DFT results

single Y atom adsorbed on Zn(0001) / r2SCAN+rVV10 / shortest distance to an Zn atom at the most stable adsorption site: 2.68 Å / adsorption height at the most stable site, measured from the clean surface's topmost atom: 2.05 Å / q_Bader at the most stable adsorption site: 1.32 e / absolute Hirshfeld spin moment of the adatom at its most stable site: 0.00 μB